DFT results

We ran r²SCAN on RuMoV4 (P4/mmm) and found that its interband ε2 (0.5 eV) is 86, its interband ε2 (0.75 eV) is 59, its interband ε2 (1 eV) is 44, its interband ε2 (1.25 eV) is 37, its interband ε2 (1.5 eV) is 35 and its interband ε2 (2 eV) is 34.

We ran r2SCAN+rVV10 on Ga2BaCl8 (P2/c) and found that its nearest neighbours (Ga–Cl) is 2.18 Å and its nearest neighbours (Ba–Cl) is 3.14 Å.

We ran r2SCAN+rVV10 shifted to the HSE06 gap on Pb3Na2Br8 (C2/m) and found that its onset of direct absorption at 1 per μm is 3.94 eV, its theoretical onset above band gap is 0.13 eV, its onset of direct absorption at 10 per μm is 4.34 eV, its direct absorption at 589 nm is 0.00 per μm and its efficiency of an ideal solar cell 0.5 μm thick by direct absorption is 0.1 %.

We ran r²SCAN on Mg3CuAu12 (P4/mmm) and found that its wavelength (dip in reflectance) is 470 nm and its reflectance (dip in reflectance) is 49 %.

When LiCs2PO4 (Cmc21) is calculated with r²SCAN, the gap slope with pressure is 241 meV/GPa, the theoretical gap slope with log volume is -7.64 eV, the theoretical least direct gap slope with log volume is -7.75 eV and the hydrostatic bulk modulus is 31.7 GPa.

We ran r2SCAN shifted to the HSE06 gap on Sc4C3 (I-43d) and found that its direct absorption at 589 nm is 21 per μm and its efficiency of an ideal solar cell 0.5 μm thick by direct absorption is 31.2 %.

When Sn4Pd3La2Ge (P-4m2) is calculated with r²SCAN, the states at the Fermi level is 0.46 per eV per atom.

When NiK3O2 (P41212) is calculated with r²SCAN, the electron mass (in the ab plane) is 8.2 m_e and the electron mass (along c) is 34 m_e.

We ran r2SCAN+rVV10 on C14H14CdN6O3S2 (C2/c) and found that its electron mass within layers is 6.1 m_e, its electron density of states mass is 7.0 m_e, its effective density of conduction states at 300 K is 4.6e+20 per cm³, its distance to the next conduction band is 0.00 eV, its hole mass is 17 m_e and its hole mass within layers is 12 m_e.

We ran r2SCAN+U+rVV10 on TiRbI3 (P1) and found that its bulk over shear modulus is 3.11, its longitudinal sound speed is 2.20 km/s, its transverse sound speed is 1.04 km/s, its mean sound speed is 1.18 km/s, its Debye temperature is 103 K and its minimum lattice thermal conductivity is 0.21 W/(m K).

When AgRhY (P63/mmc) is calculated with r²SCAN, the energy of formation is -0.48 eV/atom.

We ran r²SCAN on Ga2Cu4TiSc (P4/mmm) and found that its elastic constant (C11) is 233 GPa, its elastic constant (C12) is 49.9 GPa, its elastic constant (C13) is 117 GPa, its elastic constant (C33) is 167 GPa, its elastic constant (C44) is 89.8 GPa and its elastic constant (C66) is 23.6 GPa.

When NiAl8 (I4/mmm) is calculated with r²SCAN, the absorption of a small sphere in water (400 to 700 nm) is 6.7 μm²/μm³ and the absorption of a small sphere in water (700 to 1350 nm) is 1.5 μm²/μm³.

When Lu(HSeO3)(SeO3)·2H2O (P212121) is calculated with r2SCAN with spin–orbit coupling, the valence spin splitting is 2 meV and the conduction spin splitting is 8 meV.

We ran r2SCAN+U on Ce4ThO9 (I-4) and found that its electrons per atom (filled shells, Th 5f) is 0.6, its band centre from the Fermi level (filled shells, Th 5f) is -3.50 eV, its electrons per atom (filled shells, O 2p) is 4.7 and its band centre from the Fermi level (filled shells, O 2p) is -3.76 eV.

When SnAl3In2Ba5 (P-6m2) is calculated with r²SCAN, the energy of formation is -0.53 eV/atom.

We ran r²SCAN on ZnRu5Y6 (Cmmm) and found that its electrons per atom (filled shells, Y 4d) is 2.1, its band centre from the Fermi level (filled shells, Y 4d) is -1.80 eV, its electrons per atom (filled shells, Ru 4d) is 7.5, its band centre from the Fermi level (filled shells, Ru 4d) is -1.48 eV, its electrons per atom (filled shells, Zn 3d) is 9.9 and its band centre from the Fermi level (filled shells, Zn 3d) is -7.30 eV.

When Pu3AgRb2O12 (R-3m) is calculated with HSE06, the theoretical band gap is 2.15 eV.

When ScCa2LiSe4 (P2/m) is calculated with r²SCAN, the electron mass (along b) is 0.34 m_e, the electron mass (along [101]) is 0.43 m_e and the electron mass (along [10−1]) is 6.5 m_e.

When GaBe2KF8 (C2/m) is calculated with r²SCAN, the hole mass (at 11° from [10−1]) is 7.2 m_e, the hole mass (along b) is 12 m_e and the hole mass (at 9° from [101]) is 27 m_e.

We ran r²SCAN on GaInV6 (Pm-3) and found that its plasma frequency is 1.57 eV, its rms Fermi velocity is 1.56 ×10⁵ m/s and its resistivity times mean free path is 34.6 ×10⁻¹⁶ Ω m².

We ran r2SCAN+U on FeZnMg30O32 (P4/mmm) and found that its magnetisation is 0.078 T.

We ran r²SCAN on IrRhLa2B2N2 (P-4m2) and found that its states at Fermi level with spin-orbit coupling is 0.20 per eV per atom and its cohesive energy with spin-orbit coupling is 6.41 eV/atom.

When In6PdLa (P4/mmm) is calculated with r²SCAN, the energy of formation is -0.45 eV/atom.

When Sn2Cu4Sr (I4/mcm) is calculated with r²SCAN, the absorption of a small sphere in water (400 to 700 nm) is 15 μm²/μm³ and the absorption of a small sphere in water (700 to 1350 nm) is 7.8 μm²/μm³.

When Fr2EuP2O7 (C2/c) is calculated with r²SCAN, the volume is 17.9 Å³/atom.

We ran r²SCAN on Ni5Co24 (I-43m) and found that its nearest neighbours (Co–Co) is 2.21 Å and its nearest neighbours (Co–Ni) is 2.47 Å.

We ran r²SCAN on La2Pd4Pt2Ge (I4/mmm) and found that its electrons per atom (filled shells, La 5d) is 1.9, its band centre from the Fermi level (filled shells, La 5d) is -3.40 eV, its electrons per atom (filled shells, La 4f) is 0.2, its band centre from the Fermi level (filled shells, La 4f) is -2.77 eV, its electrons per atom (filled shells, Pd 4d) is 9.3 and its band centre from the Fermi level (filled shells, Pd 4d) is -3.24 eV.

We ran r²SCAN on Pd6Ba2AsP (R-3m) and found that its elastic constant (C11) is 137 GPa, its elastic constant (C12) is 72.9 GPa, its elastic constant (C13) is 80.8 GPa, its elastic constant (C33) is 124 GPa, its elastic constant (C44) is 31.9 GPa and its elastic constant (C14) is -12.3 GPa.

When AgCuPdMg (F-43m) is calculated with r²SCAN, the electrons per atom (filled shells, Pd 4d) is 9.6, the band centre from the Fermi level (filled shells, Pd 4d) is -2.98 eV, the electrons per atom (filled shells, Cu 3d) is 9.8, the band centre from the Fermi level (filled shells, Cu 3d) is -2.49 eV, the electrons per atom (filled shells, Ag 4d) is 9.9 and the band centre from the Fermi level (filled shells, Ag 4d) is -5.44 eV.

When bismuth chloride (BiCl3) (P-31m) is calculated with r2SCAN+rVV10, the hole mass (in the ab plane) is 1.9 m_e and the hole mass (along c) is 1.2 m_e.

When MnCu2Ac3O9 (P-3m1) is calculated with HSE06, the theoretical least direct gap is 1.12 eV and the theoretical band gap with spin-orbit coupling is 1.03 eV.